GeTe (space group R3m), polar rhombohedral structure, in uniaxial strain normal to (0001), lateral lattice held by HSE06 on r2SCAN geometries (remark: not checked against measurements; a rough estimate, from a coarse k-mesh; the functionals may not fail in the same way) => estimated ideal uniaxial strength with fixed lateral dimensions (stress at the r2SCAN peak strain) 2.05 GPa